Simulation summary

DFT-r2SCAN run on Au1 Ca2 Pt1 (P4/mmm), palladium replacing gold, on 1 of 8 sublattice sites finished: substitution energy E_sub = 0.21 eV
DFT-HSE06 run on γ-TaNO, bismuth replacing tantalum (next to 4 N and 2 O), on 1 of 16 sublattice sites finished: substitution energy E_sub = 7.79 eV
HSE06+D3 run on Br2 Hg1 (P3̄m1), 2D slab, 2L finished: calculated minimum direct band gap = 2.956 eV; vs experimental value: bulk Br2 Hg1 (Cmc21): band gap = 3.5 eV (end member of Hg(BrxI1-x)2)
HSE03 run on HfTaC2 (P4/nmm), (001) surface, 9.0 Å film finished: vacuum work function = 3.28 eV
DFT (LDA) run on AlB2 (P6/mmm), Si substituting for Al, 1 in 8 finished: mean density of states in a window of roughly ±0.4 eV centred on EF = 0.129 states/eV per atom
DSH run on Hf1 S6 Se2 Sn3 (C2/m), phosphorus replacing sulfur (next to 3 Sn), on 1 of 12 sublattice sites finished: calculated maximum bandgap in the neighbourhood of the Fermi energy = 0.911 eV, calculated energy gap between occupied and unoccupied states = 0.911 eV, cell spin magnetic moment = 1 μ_B, highest spin moment of any atom = 0.464 μ_B
DFT (LDA) run on Al3 In2 P3 Sb2 (R3m), magnesium replacing indium (next to 1 P and 3 Sb), on 1 of 8 sublattice sites (remark: doubtful: the moment doesn't fit the electron count, so bands are partly filled on this k-mesh) finished: cell spin magnetic moment = 0.582 μ_B, highest spin moment of any atom = 0.056 μ_B
DFT-r2SCAN run on Al7 As1 Mn8 (Fd3̄m), far configuration (remark: doubtful) finished: E_int of the pair (< 0 for attraction) = 0.089 eV
DFT-PBEsol run on Bi2 Ca1 O6 (P4₂/mnm), titanium replacing bismuth, on 1 of 8 sublattice sites finished: calculated energy gap between occupied and unoccupied states = 0.000 eV
GAM run on Ca2 Fe1 O6 Sb1 (P2₁/c) (remark: not the ground state) finished: calculated maximum bandgap in the neighbourhood of the Fermi energy = 1.092 eV, calculated energy gap between occupied and unoccupied states = 1.092 eV
DFT-r2SCAN run on InGa4P4Sb (Imm2) finished: cell parameter a = 3.986 Å, b-axis length = 20.22 Å, unit-cell edge length c = 5.645 Å, crystallographic density Dx = 4.668 g cm⁻³, average nearest-neighbor distance = 2.410 Å, avg. distance from P to its 4 NNs = 2.409 Å
r2SCAN+SOC run on Ir3Zn7 (C2/m), (110) surface, 14.7 Å film (remark: doubtful: it includes the strain energy of another functional's geometry) finished: surface formation energy = 1.65 J m-2
MACE-MPA-0 (machine-learned potential) run on Y2TeS (R3m) (remark: without LO-TO splitting) finished: ω_max(Γ) = 264 cm-1
SOGGA11 run on Ti₂ZnN MAX phase finished: mean density of states in a window of roughly ±0.4 eV centred on EF = 0.556 states/eV per atom
DFT-r2SCAN run on Ta4 W1, (100)-oriented film, ~7 Å thick ({210} of the parent cubic lattice), outermost Ta replaced by Mo finished: mean density of states in a window of roughly ±0.2 eV centred on EF = 0.863 states/eV per atom
DFT-PBEsol run on Al3 Au4 Ti4 Tl1 (P4̄3m) finished: vt (polycrystal) = 2.389 km s⁻¹, ΘD (elastic) = 298.5 K
DFT-PBEsol run on Pb4 S1 Se4 Sn1(100) slab (I4/m), d_slab = 9.5 Å finished: E_vac − E_VBM = 4.51 eV
DFT (LDA) run on delafossite YCuO₂ (R3̄m), mercury replacing copper, on 1 of 7 sublattice sites (remark: doubtful: the moment doesn't fit the electron count, so bands are partly filled on this k-mesh) finished: cell spin magnetic moment = 0.806 μ_B, highest spin moment of any atom = 0.217 μ_B
DFT-r2SCAN run on Bi4 Sc5 Se1(110) slab (I4/mmm), d_slab = 11.7 Å finished: mean density of states in a window of roughly ±0.2 eV centred on EF = 0.280 states/eV per atom
DFT-PBEsol run on AuBi2Sb (R-3m), (10-10) surface, 11.2 Å film finished: surface formation energy = 0.58 J m-2
DFT-PBEsol run on Ti4Nb3Pt2 (P-3m1), (0001) surface, 8.4 Å film finished: vacuum work function = 3.55 eV
DFT-PBEsol run on Al2 Au5 Zn2(010) slab (C2/m), d_slab = 4.4 Å finished: vacuum work function = 4.72 eV
DFT-PBEsol run on Fr2 I5 Tl3(010) slab (C2/m), d_slab = 7.6 Å finished: surface formation energy = 0.15 J m-2
DFT-r2SCAN run on Al4 Co1 Ni2 Ru1 (P4/mmm), neutral aluminum monovacancy, 32-atom simulation cell, with respect to the elemental phases finished: E_form = 3.36 eV
DFT-HSE06 run on P3 S4 Sc8 (C2/m), arsenic replacing phosphorus (site 2 of 2), on 1 of 6 sublattice sites finished: mean density of states in a window of roughly ±0.4 eV centred on EF = 0.322 states/eV per atom
MACE-MPA-0 (machine-learned potential) run on Cr1 Mn1 V4 (P4/mmm) finished: C44 = 80.36 GPa, Hill-averaged Poisson ratio = 0.326, longitudinal sound velocity vl (polycrystalline) = 7.119 km s⁻¹, vt (polycrystal) = 3.617 km s⁻¹, ΘD (elastic) = 519.5 K
vdW-DF2 run on Ba7 Ca1 (Fm3̄m), neutral barium monovacancy (next to 10 Ba and 2 Ca), periodic cell with 32 atoms finished: mean density of states in a window of roughly ±0.4 eV centred on EF = 1.808 states/eV per atom
DFT-PBEsol run on Mn3Ni (I4/mmm), Mo substituting for Mn (site 1 of 2), 1 in 24 (remark: doubtful) finished: cell parameter a = 3.524 Å, unit-cell edge length c = 6.896 Å, mean distance between the dopant and its 12 nearest neighbours = 2.528 Å, ΔV_atom/V_atom = 1.643 %
DFT-PBEsol run on AuIn, (001) film, about 13 Å thick, with Sn for the outermost In finished: vacuum work function = 4.48 eV
BLYP run on Mo2RhCo (P4/mmm), W substituting for Mo, 1 in 16 finished: mean density of states in a window of roughly ±0.4 eV centred on EF = 0.757 states/eV per atom
DFT-HSE06 run on O8 Sn3 Sr2 (C2/m) finished: median optical transition energy E_med = 10.89 eV
DFT-r2SCAN run on Sn7Ge9 (P1) finished: cell parameter a = 4.289 Å, b-axis length = 7.433 Å, unit-cell edge length c = 14.73 Å